DFT results

Q: What does r2SCAN + Boltzmann transport give for fcc Rh(100) slab with one H adsorbate atom per surface supercell (periodic surface cell of 116 Å²) (remark: this method missed its lab check)?
A: The diffuseness 1 - p of electron scattering (share of drift momentum lost, 0 if specular) is 0.448, the added resistivity times thickness per surface of a thick film is 2.99 μΩ cm nm, the diffuse-scattering cross-section per defect is 4.5 Å² and the rise in resistivity times thickness over the clean surface's, scaled to one defect per nm² is 0.30 μΩ cm nm.

Task: estimate the LAK + Boltzmann transport result for fcc Ir(111) with one adsorbed F atom per cell (102 Å² surface cell) (remark: the same calculation in r2SCAN missed its lab check).
Answer: diffuseness 1 - p of electron scattering (share of drift momentum lost, 0 if specular) 0.578, added resistivity times thickness per surface of a thick film 3.42 μΩ cm nm, diffuse-scattering cross-section per defect 10.2 Å² and rise in resistivity times thickness over the clean surface's, scaled to one defect per nm² 0.61 μΩ cm nm

Task: estimate the PBEsol + Boltzmann transport result for randomly deposited and annealed nitrogen on BCC Mo(110) (surface density 8.0 atoms/nm²) (ensemble average over 2 supercells, each 112 Å² in surface area) (remark: the same calculation in r2SCAN missed its lab check).
Answer: diffuseness 1 - p of electron scattering (share of drift momentum lost, 0 if specular) 0.740, added resistivity times thickness per surface of a thick film (averaged over current directions) 7.59 μΩ cm nm, added resistivity times thickness per surface of a thick film (current along [001]) 8.72 μΩ cm nm and added resistivity times thickness per surface of a thick film (current along [1-10]) 6.43 μΩ cm nm

Task: estimate the PBEsol + Boltzmann transport result for the (110) surface of fluorite CoSi2 with one C adatom per cell (periodic surface cell of 120 Å²) (remark: the same calculation in r2SCAN missed its lab check on pure metals; the bare face reconstructs in this cell).
Answer: diffuseness 1 - p of electron scattering (share of drift momentum lost, 0 if specular) 0.752, added resistivity times thickness per surface of a thick film (averaged over current directions) 12.75 μΩ cm nm, added resistivity times thickness per surface of a thick film (current along [1-10]) 12.92 μΩ cm nm, added resistivity times thickness per surface of a thick film (current along [001]) 12.59 μΩ cm nm, diffuse-scattering cross-section per defect 53.8 Å² and rise in resistivity times thickness over the clean surface's, scaled to one defect per nm² 9.13 μΩ cm nm

Q: What does r2SCAN + Boltzmann transport give for N adatom on Os2Al3-type Ru2Al3(110), one per surface cell (periodic surface cell of 155 Å²) (remark: this method missed its lab check on pure metals)?
A: The diffuseness 1 - p of electron scattering (share of drift momentum lost, 0 if specular) is 0.539, the added resistivity times thickness per surface of a thick film (averaged over current directions) is 27.47 μΩ cm nm, the added resistivity times thickness per surface of a thick film (current along [1-10]) is 22.01 μΩ cm nm, the added resistivity times thickness per surface of a thick film (current along [001]) is 32.88 μΩ cm nm, the diffuse-scattering cross-section per defect is 18.8 Å² and the rise in resistivity times thickness over the clean surface's, scaled to one defect per nm² is 9.56 μΩ cm nm.

Task: estimate the LAK + Boltzmann transport result for Pd/Si-terminated Fe2P-type Pd2Si(0001) under a thin melt-quenched Al2O3 layer (layer of 52 atoms per nm², mean of 2 samples, cut with its top layer 1.75 Å above the next (Pd/Si) layer, termination variant 1, 145 Å² surface cell) (remark: the same calculation in r2SCAN missed its lab check on pure metals; a learned potential made the layer).
Answer: diffuseness 1 - p of electron scattering (share of drift momentum lost, 0 if specular) 0.604 and added resistivity times thickness per surface of a thick film 29.03 μΩ cm nm

Task: estimate the PBEsol + spin-orbit coupling + Boltzmann transport result for H adatom on CsCl-type IrAl(110), one per surface cell (periodic surface cell of 101 Å²) (remark: the same calculation in r2SCAN missed its lab check on pure metals; a wider cell would probably scatter more).
Answer: diffuseness 1 - p of electron scattering (share of drift momentum lost, 0 if specular) 0.261, added resistivity times thickness per surface of a thick film (averaged over current directions) 11.34 μΩ cm nm, added resistivity times thickness per surface of a thick film (current along [001]) 5.45 μΩ cm nm, added resistivity times thickness per surface of a thick film (current along [1-10]) 17.07 μΩ cm nm, diffuse-scattering cross-section per defect 6.8 Å² and rise in resistivity times thickness over the clean surface's, scaled to one defect per nm² 2.97 μΩ cm nm

Q: What does LAK + Boltzmann transport give for hcp Ru(11-20) with one adsorbed Ru atom per cell (80 Å² surface cell) (remark: the same calculation in r2SCAN missed its lab check)?
A: The diffuseness 1 - p of electron scattering (share of drift momentum lost, 0 if specular) is 0.806, the added resistivity times thickness per surface of a thick film (averaged over current directions) is 6.19 μΩ cm nm, the added resistivity times thickness per surface of a thick film (current along [0001]) is 3.31 μΩ cm nm, the added resistivity times thickness per surface of a thick film (current along [1-100]) is 9.07 μΩ cm nm, the diffuse-scattering cross-section per defect is 12.9 Å² and the rise in resistivity times thickness over the clean surface's, scaled to one defect per nm² is 0.99 μΩ cm nm.